r2SCAN+rVV10 predicts that a substrate-free Hf0.5Zr0.5O2 film with a thickness of 8 cation layers, cut parallel to the (101) plane of the polar Pca21 crystal (polar axis c, Hf and Zr in alternate planes, with 1 × (NH2⁻ added on the positive face and H⁺ added on the negative face) per 37 Å² cell) (remark: not checked against measurements) has a bulk-referenced out-of-plane strain between cation planes 7 and 8 (labeled from the face with positive bound polarization charge) of -10.3 %.

r2SCAN+rVV10 predicts that an unsupported 10-cation-layer slab model of the rutile (P42/mnm) TiO2 (100) surface (bare) (remark: this method missed its lab check) has a percentage change from bulk in the separation of cation layers 7 and 8 (labelled from the surface whose vacuum level is higher) of -0.7 %, a percentage change from bulk in the separation of cation layers 8 and 9 (labelled from the surface whose vacuum level is higher) of 1.8 % and a percentage change from bulk in the separation of cation layers 9 and 10 (labelled from the surface whose vacuum level is higher) of -2.3 %.

r2SCAN+rVV10 gives a substrate-free HfO2 film with a thickness of 8 cation layers, cut parallel to the (001) plane of the polar Pca21 crystal (polar axis c, with 2 × (O replaced by 2 F) on each face per 26 Å² cell, faces named by its polarization as cut) (remark: not checked against measurements; the film left that phase as it relaxed, and what it became depends on the search) a bulk-referenced out-of-plane strain between cation planes 7 and 8 (labeled from the face with positive bound polarization charge) of 11.6 %.

r2SCAN+rVV10 predicts that a vacuum-separated ZrO2 (101) slab containing 8 cation planes and constructed from the tetragonal structure (space group P42/nmc) (indexed on a 3.6 × 3.6 × 5.2 Å cell, with 4 × (O replaced by 2 F) on each face per 45 Å² cell) (remark: not checked against measurements; it may have no barrier to the lower form; only metastable) has a percentage change from bulk in the separation of cation layers 7 and 8 (labelled from the surface whose vacuum level is higher) of 5.4 %.